At the GFN1-xTB (tight binding) level, orthorhombic Al$_{2}$InAs$_{3}$ [Imm2] (biaxial ε$_{∥}$ = -2.4%, (001) plane) shows a lowest zone-center optical phonon frequency (negative if imaginary) of -31.36 cm^-1.
At the MACE-MPA-0 (machine-learned potential) level, tetragonal Y$_{2}$O$_{2}$ClBr [P4mm] (remark: doubtful: it relaxed to a cell whose proportions differ from the given one's by over 8%) shows an isotropic shear modulus μ (Hill approximation) of 21.89 GPa, an E$_{VRH}$ of 53.72 GPa, a stiffness matrix element C11 of 133.4 GPa, a stiffness matrix element C12 of 28.94 GPa, a stiffness matrix element C13 of 11.60 GPa and a stiffness matrix element C33 of 23.55 GPa.
At the PBEsol level, orthorhombic Zn$_{3}$Sr$_{2}$O$_{5}$ [Immm] shows an aggregate shear-wave velocity V$_{S}$ of 3.060 km/s and a Debye temperature derived from elastic moduli of 435.6 K.
According to PBEsol+DMFT, AlB2-type MnB$_{2}$ (+0.75% [1$\bar{1}$00] uniaxial strain) has a calculated band gap of 0.0 eV. In the lab, unstrained MnB2 (P6/mmm) shows a band gap of 0 eV (a metal, no gap).
At the r²SCAN-L level, L12 InPt$_{3}$ [Pm$\bar{3}$m] shows a N(E) within ~0.2 eV of E$_{F}$ of 0.784 states/eV per atom and a Fermi-surface average of v$_{F}$ of 3.912 10⁵ m/s.
At the SevenNet-l3i5 (machine-learned potential) level, Au4Co3 [I4/mmm] shows a lowest zone-center optical phonon frequency (negative if imaginary) of 25.65 cm^-1.
At the HSE06 level, monoclinic SnPb$_{3}$Te$_{4}$ [C2/m] shows a calculated band gap of 0.9 eV.
According to HSE06, rhombohedral LaRbSSe [R3m] has a calculated band gap of 3.2 eV.
At the r2SCAN level, tetragonal Ru$_{5}$NiFe$_{2}$ [I4/mmm] shows an enthalpy of formation of 0.3 eV/atom.
According to PET-OMat-S (machine-learned potential), orthorhombic Sr$_{2}$Si$_{3}$Ge [Pmm2] has an enthalpy of formation of -0.3 eV/atom.
At the HSE06 level, tetragonal Be$_{4}$CdSSe$_{4}$ [I$\bar{4}$m2] shows a V/N of 18 A^3/atom.
At the GW (G0W0@r²SCAN) level, tetragonal RuRb$_{2}$O$_{2}$Cl$_{4}$ [I4/mmm] (in the unit cell of Cs$_{2}$RuO$_{2}$Cl$_{4}$) shows a calculated band gap of 4.5 eV.
According to PET-MAD-S 1.6 (machine-learned potential), rhombohedral W$_{2}$MoN$_{3}$ [R32] (remark: without LO-TO splitting) has an ω$_{max}$(Γ) of 510 cm^-1.
At the SevenNet-0 (machine-learned potential) level, tetragonal Nb$_{4}$TiTaSi$_{4}$ [P4/m] (biaxial ε$_{∥}$ = +0.5%, (001) plane) shows a V/N of 16 A^3/atom.
According to LDA, tetragonal CuRuCaSi$_{2}$ [I$\bar{4}$m2] has a calculated band gap of 0.0 eV.
According to r2SCAN, monoclinic CaO$_{2}$ [C2/c] has a V/N of 12 A^3/atom.